Simulation summary

formula & symmetry & functional & formation energy [eV/atom] \\
\hline
Mn$_{5}$Pt$_{3}$Ni$_{2}$ & P4/mmm, No. 123 & PET-OMat-S (machine-learned potential) & -0.25 \\